ZrGeSb (space group P4/nmm); r2SCAN; intraband plasma frequency 4.40 eV; square root of the mean-square Fermi velocity 7.05 ×10⁵ m/s; ρ·λ 18.8 ×10⁻¹⁶ Ω m²; smallest principal plasma frequency 2.34 eV; Drude plasma energy (maximum over directions) 5.13 eV; ρ × λ (best axis) 14.0 ×10⁻¹⁶ Ω m²
Y₆SbS₄ (space group Cmcm); r2SCAN; intraband plasma frequency 2.24 eV; square root of the mean-square Fermi velocity 2.91 ×10⁵ m/s; ρ·λ 31.6 ×10⁻¹⁶ Ω m²; smallest principal plasma frequency 2.07 eV; Drude plasma energy (maximum over directions) 2.43 eV; ρ × λ (best axis) 26.0 ×10⁻¹⁶ Ω m²
CaSc5In3 (space group P63/mcm); r2SCAN; intraband plasma frequency 1.91 eV; square root of the mean-square Fermi velocity 2.23 ×10⁵ m/s; ρ·λ 35.3 ×10⁻¹⁶ Ω m²; smallest principal plasma frequency 1.61 eV; Drude plasma energy (maximum over directions) 2.41 eV; ρ × λ (best axis) 21.1 ×10⁻¹⁶ Ω m²
Zn₄Fe₃ (space group P6₃/m); r2SCAN; intraband plasma frequency 5.27 eV; square root of the mean-square Fermi velocity 6.15 ×10⁵ m/s; ρ·λ 13.8 ×10⁻¹⁶ Ω m²; smallest principal plasma frequency 4.48 eV; Drude plasma energy (maximum over directions) 6.57 eV; ρ × λ (best axis) 9.19 ×10⁻¹⁶ Ω m²
Pt₅Rh₅Co₂ (space group C2/m); r2SCAN; intraband plasma frequency 4.75 eV; square root of the mean-square Fermi velocity 3.37 ×10⁵ m/s; ρ·λ 8.51 ×10⁻¹⁶ Ω m²; smallest principal plasma frequency 4.35 eV; Drude plasma energy (maximum over directions) 5.12 eV; ρ × λ (best axis) 7.72 ×10⁻¹⁶ Ω m²
Pd₄MnCa₂Ge₃ (space group P4̄m2); r2SCAN; intraband plasma frequency 3.45 eV; square root of the mean-square Fermi velocity 4.27 ×10⁵ m/s; ρ·λ 18.5 ×10⁻¹⁶ Ω m²; smallest principal plasma frequency 2.71 eV; Drude plasma energy (maximum over directions) 3.76 eV; ρ × λ (best axis) 15.5 ×10⁻¹⁶ Ω m²
ordered Sr₀.₅Ca₀.₅ (space group P4/nmm); r2SCAN; intraband plasma frequency 3.40 eV; square root of the mean-square Fermi velocity 5.09 ×10⁵ m/s; ρ·λ 23.7 ×10⁻¹⁶ Ω m²; smallest principal plasma frequency 3.40 eV; Drude plasma energy (maximum over directions) 3.41 eV; ρ × λ (best axis) 23.6 ×10⁻¹⁶ Ω m²
LiSrPd (space group P4/nmm); r2SCAN; intraband plasma frequency 3.85 eV; square root of the mean-square Fermi velocity 5.98 ×10⁵ m/s; ρ·λ 20.7 ×10⁻¹⁶ Ω m²; smallest principal plasma frequency 3.82 eV; Drude plasma energy (maximum over directions) 3.87 eV; ρ × λ (best axis) 19.6 ×10⁻¹⁶ Ω m²
Co₅MnHf₂B₂ (space group P4/mbm); r2SCAN; intraband plasma frequency 2.63 eV; square root of the mean-square Fermi velocity 3.27 ×10⁵ m/s; ρ·λ 25.5 ×10⁻¹⁶ Ω m²; smallest principal plasma frequency 1.92 eV; Drude plasma energy (maximum over directions) 3.65 eV; ρ × λ (best axis) 14.7 ×10⁻¹⁶ Ω m²
InNbTa (space group I4mm); r2SCAN; intraband plasma frequency 4.15 eV; square root of the mean-square Fermi velocity 4.42 ×10⁵ m/s; ρ·λ 13.0 ×10⁻¹⁶ Ω m²; smallest principal plasma frequency 2.22 eV; Drude plasma energy (maximum over directions) 4.84 eV; ρ × λ (best axis) 9.61 ×10⁻¹⁶ Ω m²
InAg₈Mg₂ (space group Imm2); r2SCAN; intraband plasma frequency 6.79 eV; square root of the mean-square Fermi velocity 10.8 ×10⁵ m/s; ρ·λ 12.0 ×10⁻¹⁶ Ω m²; smallest principal plasma frequency 6.76 eV; Drude plasma energy (maximum over directions) 6.83 eV; ρ × λ (best axis) 11.6 ×10⁻¹⁶ Ω m²
Sn₈IrSr₄ (space group Pmm2); r2SCAN; intraband plasma frequency 2.69 eV; square root of the mean-square Fermi velocity 4.26 ×10⁵ m/s; ρ·λ 32.9 ×10⁻¹⁶ Ω m²; smallest principal plasma frequency 1.06 eV; Drude plasma energy (maximum over directions) 3.26 eV; ρ × λ (best axis) 23.2 ×10⁻¹⁶ Ω m²
CuScP₂ (space group Fmm2); r2SCAN; intraband plasma frequency 3.42 eV; square root of the mean-square Fermi velocity 6.62 ×10⁵ m/s; ρ·λ 30.9 ×10⁻¹⁶ Ω m²; smallest principal plasma frequency 1.69 eV; Drude plasma energy (maximum over directions) 5.05 eV; ρ × λ (best axis) 16.2 ×10⁻¹⁶ Ω m²
Zr6AuBi (space group Pm-3); r2SCAN; intraband plasma frequency 3.12 eV; square root of the mean-square Fermi velocity 3.69 ×10⁵ m/s; ρ·λ 19.1 ×10⁻¹⁶ Ω m²
Y₈Ge₃Te₅ (space group R3̄m); r2SCAN+rVV10; intraband plasma frequency 3.34 eV; square root of the mean-square Fermi velocity 6.88 ×10⁵ m/s; ρ·λ 30.9 ×10⁻¹⁶ Ω m²; smallest principal plasma frequency 3.23 eV; Drude plasma energy (maximum over directions) 3.39 eV; ρ × λ (best axis) 30.4 ×10⁻¹⁶ Ω m²
Ba2AlZrS5 (space group Cmc21); r2SCAN+rVV10; intraband plasma frequency 1.56 eV; square root of the mean-square Fermi velocity 3.13 ×10⁵ m/s; ρ·λ 70.9 ×10⁻¹⁶ Ω m²; smallest principal plasma frequency 0.14 eV; Drude plasma energy (maximum over directions) 2.58 eV; ρ × λ (best axis) 25.8 ×10⁻¹⁶ Ω m²
Mn2GaSe4 (space group Fd-3m); r2SCAN; intraband plasma frequency 1.99 eV; square root of the mean-square Fermi velocity 3.28 ×10⁵ m/s; ρ·λ 43.4 ×10⁻¹⁶ Ω m²; degree of transport spin polarisation 72 %
Co₃Zr₄ (space group C2/m); r2SCAN; intraband plasma frequency 2.30 eV; square root of the mean-square Fermi velocity 2.28 ×10⁵ m/s; ρ·λ 22.9 ×10⁻¹⁶ Ω m²; smallest principal plasma frequency 1.83 eV; Drude plasma energy (maximum over directions) 2.95 eV; ρ × λ (best axis) 14.9 ×10⁻¹⁶ Ω m²
IrSr₄Ba (space group C2/m); r2SCAN; intraband plasma frequency 1.53 eV; square root of the mean-square Fermi velocity 2.71 ×10⁵ m/s; ρ·λ 62.5 ×10⁻¹⁶ Ω m²; smallest principal plasma frequency 1.39 eV; Drude plasma energy (maximum over directions) 1.69 eV; ρ × λ (best axis) 49.5 ×10⁻¹⁶ Ω m²
PdNi₂Ti₃ (space group P4/mmm); r2SCAN; intraband plasma frequency 3.33 eV; square root of the mean-square Fermi velocity 2.76 ×10⁵ m/s; ρ·λ 13.5 ×10⁻¹⁶ Ω m²; smallest principal plasma frequency 1.36 eV; Drude plasma energy (maximum over directions) 3.97 eV; ρ × λ (best axis) 9.57 ×10⁻¹⁶ Ω m²
In₅Sr₄Ge₂ (space group P2/m); r2SCAN; intraband plasma frequency 3.27 eV; square root of the mean-square Fermi velocity 5.28 ×10⁵ m/s; ρ·λ 27.0 ×10⁻¹⁶ Ω m²; smallest principal plasma frequency 2.85 eV; Drude plasma energy (maximum over directions) 3.68 eV; ρ × λ (best axis) 23.0 ×10⁻¹⁶ Ω m²
Sc₄Y₃ (space group C2/m); r2SCAN; intraband plasma frequency 2.04 eV; square root of the mean-square Fermi velocity 2.13 ×10⁵ m/s; ρ·λ 27.0 ×10⁻¹⁶ Ω m²; smallest principal plasma frequency 1.75 eV; Drude plasma energy (maximum over directions) 2.38 eV; ρ × λ (best axis) 20.1 ×10⁻¹⁶ Ω m²
Zn₂Ag₂Sr (space group I4/mmm); r2SCAN; intraband plasma frequency 5.75 eV; square root of the mean-square Fermi velocity 7.80 ×10⁵ m/s; ρ·λ 12.6 ×10⁻¹⁶ Ω m²; smallest principal plasma frequency 5.24 eV; Drude plasma energy (maximum over directions) 5.99 eV; ρ × λ (best axis) 11.3 ×10⁻¹⁶ Ω m²
Cu₄Ce₃Ge₄ (space group Immm); r2SCAN; intraband plasma frequency 1.63 eV; square root of the mean-square Fermi velocity 1.69 ×10⁵ m/s; ρ·λ 40.5 ×10⁻¹⁶ Ω m²; smallest principal plasma frequency 1.20 eV; Drude plasma energy (maximum over directions) 1.98 eV; ρ × λ (best axis) 31.6 ×10⁻¹⁶ Ω m²